DFT results

compound & case & theory & remark & result \\
\hline
amorphous WO3 with 4.1 OH per nm² (a model of tungsten's native oxide) & reaction O-H* + MoO2Cl2 → O-MoO2Cl* + HCl, 1.46 nm² cell & optB88-vdW//r²SCAN+rVV10 & not checked against measurements; one patch of a glass that a learned potential made; other bonds change too & energy change of reaction from isolated reactants to adsorbed products -0.47 eV; ΔEr for non-interacting reactants going to non-interacting products -0.04 eV; energy required to desorb the gaseous product 0.43 eV \\
O-precovered Mo(110) (θ = 0.5 ML, threefold hollows, 2×1 structure) & reaction H2 → H* + H* (with one H going to the surface's O), in-plane cell area 1.12 nm² & r²SCAN+rVV10 & not checked against measurements & energy change of reaction from isolated reactants to adsorbed products -0.32 eV \\